Calculated properties

Within r2SCAN, the (110) surface of ScInN2 (P4/mmm) (9.1 Å film) (remark: doubtful: it includes the strain energy of another functional's geometry) is found to have a surface energy σ of 1.1 J m⁻². Within LDA, the (0001) facet of Au3Mg2 (P-3m1) (11.2 Å thick film) (remark: doubtful: it includes the strain energy of another functional's geometry) is found to have a surface energy σ of 1.0 J m⁻². Within r2SCAN, the (0001) facet of ScSn3 (P63/mmc) (8.4 Å thick film) is found to have a surface energy σ of 0.4 J m⁻². Within LDA, the (110) facet of Au (Im-3m) (11.5 Å thick film) (remark: doubtful: it includes the strain energy of another functional's geometry) is found to have a surface energy σ of 1.2 J m⁻². When Au (Fm-3m) is measured, the mean surface energy is 1.35 J/m² (solid-vapor). The (110) surface of CsI (Fm-3m) (10.8 Å film) was studied in PET-OMAD-S (machine-learned potential), where its surface energy σ equals 0.1 J m⁻². Within PBE, the (001) facet of anatase HfO2 (13.2 Å thick film) is found to have a surface energy σ of 1.2 J m⁻². Within LDA, the (10-10) facet of AgNiSn2 (P-3m1) (3.6 Å thick film) is found to have a surface energy σ of 1.2 J m⁻². The (100) facet of PtCu5 (C2/m) (10.5 Å thick film) was studied in MEAM (force field), where its surface energy σ equals 1.3 J m⁻². The (010) facet of ZrGeO4 (Cmmm) (16.7 Å thick film) was studied in rigid-ion Morse (force field), where its surface energy σ equals 2.2 J m⁻². The (001) facet of SnS2 (Fd-3m) (7.9 Å thick film) was studied in PBE, where its surface energy σ equals 0.3 J m⁻². Within PBEsol, the (11-20) facet of AlBiO3 (R-3) (10.1 Å thick film) is found to have a surface energy σ of 0.8 J m⁻². The (100) surface of Ag2NiSn (P4/nmm) (4.2 Å film) was studied in PBEsol, where its surface energy σ equals 1.1 J m⁻². The (10-10) facet of TiPdGe (P-62m) (13.2 Å thick film) was studied in PBEsol, where its surface energy σ equals 1.8 J m⁻². Within r2SCAN, the (110) facet of TiNbRu2 (P4/mmm) (8.7 Å thick film) (remark: doubtful: it includes the strain energy of another functional's geometry) is found to have a surface energy σ of 2.4 J m⁻². Within SevenNet-0 (machine-learned potential), the (0001) facet of akimotoite (MgSiO3) (R-3) (4.6 Å thick film) is found to have a surface energy σ of 1.0 J m⁻². The (001) facet of osbornite (TiN) (6.3 Å thick film) was studied in r2SCAN, where its surface energy σ equals 1.5 J m⁻². The (10-10) facet of Hf3CN2 (P-3m1) (8.4 Å thick film) was studied in PBE, where its surface energy σ equals 2.7 J m⁻². Within PBE, the (11-20) surface of Sn4C3Ge (R3m) (9.4 Å film) is found to have a surface energy σ of 0.9 J m⁻². The (001) facet of ε-Ti2N (7.5 Å thick film) was studied in LDA, where its surface energy σ equals 3.3 J m⁻². Within MACE-MPA-0 (machine-learned potential), the (010) facet of TaNbP2 (Pc) (14.1 Å thick film) is found to have a surface energy σ of 2.0 J m⁻². The (001) facet of PtSn4 (Ccce) (9.6 Å thick film) was studied in PET-OMat-S (machine-learned potential), where its surface energy σ equals 0.5 J m⁻². Within MACE-MPA-0 (machine-learned potential), the (100) facet of ZrO2 (C2/m) (12.6 Å thick film) is found to have a surface energy σ of 0.8 J m⁻². When ZrO2 (amorphous) is measured, the mean surface energy is 0.5 J/m² (surface in air, drop solution calorimetry). The (100) facet of TaMo2 (Fmmm) (4.8 Å thick film) was studied in PET-OMat-S (machine-learned potential), where its surface energy σ equals 3.1 J m⁻². The (110) facet of CoCuAl (F-43m) (7.7 Å thick film) was studied in PBEsol, where its surface energy σ equals 0.7 J m⁻².